Crystal & Symmetry & System & Functional & Remark & Result \\
\hline
GaTlS$_{2}$ & - & 2D sheet, on the lattice of TlGaSe2 & PBEsol+D3(BJ) & - & computed minimum direct band gap 0.992 eV \\
tetragonal SnTiPb$_{2}$O$_{6}$ & P4/mmm, No. 123 & - & mBJ & - & directional harmonic mean hole mass ⟨1/m$_{h}$*⟩⁻¹ 0.632 m0 \\
hexagonal InS & P6$_{3}$/mmc, No. 194 & - & PBE & doubtful: it includes the strain energy of another functional's geometry & total energy with respect to the Pnnm structure 142.8 meV/atom \\
rhombohedral TiSiC$_{2}$ & R3m, No. 160 & -2% biaxial strain in the (0001) plane & PBEsol & - & atomic volume 11 A^3/atom \\